DFT results

| crystal | symmetry | system | functional | result |
|---|---|---|---|---|
| W2V2STe7 | P3m1, no. 156 | - | r2SCAN+D3(BJ) | ρ 7.866 g/cc; mean distance to the closest neighbouring atom 2.659 Å; unit cell dimension a 3.520 Å; c lattice constant 27.43 Å; W-site bond length averaged over the 6 nearest neighbours 2.720 Å |
| TiCo4Al3 | I4/mmm, no. 139 | under an applied pressure of 3 GPa | MGGAC | magnetic moment per atom 0.2 μB/atom |